When P63/mmc C(0001) on F-43m GaSb(110) is calculated with r²SCAN+rVV10 with HSE06 band edges (remark: this method failed a lab check: a barrier's change between two metals on one substrate), the n-type barrier height is 0.58 eV and the p-type barrier height is 0.03 eV.

We ran r²SCAN with hybrid band edges on amorphous Si1O0.8N0.8 on 4H-SiC (remark: a learned potential made the glass; this method failed a lab check: barrier for electrons) and found that its electron tunneling barrier is 2.359 eV.

We ran r²SCAN+rVV10 with HSE06 band edges on Cu3Sn(100) (Pmmn)/SnO2(101) (P4_2/mnm) (remark: this method failed a lab check: a barrier's change between two metals on one substrate) and found that its n-type barrier height is 0.03 eV and its p-type barrier height is 2.82 eV.

We ran r²SCAN+rVV10 with HSE06 band edges on Al3Sc(111) on MgWO4(010) (wolframite structure) and found that its n-type barrier height is 0.46 eV.

We ran r²SCAN with hybrid band edges on amorphous Al0.5Si0.5N1.17/MoTe2 monolayer (remark: a learned potential made the glass; this method failed its lab check) and found that its electron tunneling barrier is 1.629 eV and its hole tunneling barrier is 1.261 eV.

When NbN(10-10) (P-6m2)/CuAlO2(01-12) (R-3m) is calculated with r²SCAN+rVV10 with HSE06 band edges (remark: this method failed a lab check: a barrier's change between two metals on one substrate), the n-type barrier height is 2.53 eV and the p-type barrier height is 0.96 eV.

When an Ir(111)/Sr-terminated SrSnO3(010) stack is calculated with r²SCAN+rVV10 with HSE06 band edges, the n-type barrier height is 1.17 eV.

We ran r²SCAN+rVV10 with HSE06 band edges on an In(101)/MgF2(100) stack and found that its n-type barrier height is 1.99 eV.